Computed values

| crystal | symmetry | method | result |
|---|---|---|---|
| OsI₂F₂ | #65 | r2SCAN+rVV10 | volume per atom 23.3 Å³/atom |
| MgZr₄C₂Bi | #187 | DFT (r2SCAN) | E_form -0.64 eV/atom |
| Ta₂MoO₆ | #136 | r2SCAN+U | electron effective mass in the ab plane 1.2 mₑ; conduction-band effective mass along c 1.0 mₑ |
| In3Ga5O12 | Ia-3d | DFT (r2SCAN) | number of 5s electrons per indium atom in filled states 0.6; indium 5s band centre (filled states only, valence band top at zero) -4.41 eV; number of 5p electrons per indium atom in filled states 0.7; indium 5p band centre (filled states only, valence band top at zero) -2.74 eV; number of 4s electrons per gallium atom in filled states 0.5; gallium 4s band centre (filled states only, valence band top at zero) -5.21 eV |
| Yb₃GaC | #221 | DFT (r2SCAN) | nearest-neighbour Yb–C distance 2.41 Å; nearest-neighbour Yb–Ga distance 3.40 Å |
| CsNpVBr6 | P312 | r2SCAN+U | energy above the convex hull 50 meV per atom; density ρ 4.06 g/cm3 |
| Fe₅Cu | #65 | DFT (r2SCAN) | g(EF) 0.83 per eV per atom |
| Ta₅S₈ | #149 | r2SCAN+rVV10 | mean Bader effective charge QB of Ta 1.66 e; mean Bader effective charge QB of S -1.04 e |
| Rh₂Pt₆In | #136 | DFT (r2SCAN) | magnetization M 0.00 μ_B/atom |
| Mn₃GeBr₈ | #166 | r2SCAN+U+rVV10 | nearest-neighbour Mn–Br distance 2.70 Å; nearest-neighbour Ge–Br distance 2.79 Å |
| CeRhIn | #189 | DFT (r2SCAN) | E_form -0.78 eV/atom |
| La₃In₄ | #63 | DFT (r2SCAN) | interband imaginary permittivity ε″ at 3 eV 10; interband imaginary permittivity ε″ at 5 eV 6.8 |